According to transition-state theory on optB88-vdW//r²SCAN+rVV10, the reaction O-[C3H9Si]* + HfCp2Me2 → O-Hf(C5H5)2Me* + [C3H9Si]Me (HfCp2Me2 = bis(cyclopentadienyl)dimethylhafnium) at a full inhibitor layer of (dimethylamino)trimethylsilane (bound by SiMe3(NMe2) + H* → SiC3H9* + C2H7N; 2.8 per nm²) on amorphous SiO2 with 4.1 OH per 100 Å² of surface (surface cell area 1.45 nm², p = 10 Pa) (remark: not checked against measurements; a higher saddle may lie on the way; from a constrained structure, not a true saddle; one patch of a glass that a learned potential made; the slab has a lower form; with estimated vibrations) has a log₁₀ of the net reaction rate per surface site (s⁻¹) at 150 °C, side reactions ignored of -28.9, a log₁₀ of the net reaction rate per surface site (s⁻¹) at 250 °C, side reactions ignored of -23.8 and a log₁₀ of the net reaction rate per surface site (s⁻¹) at 350 °C, side reactions ignored of -20.2.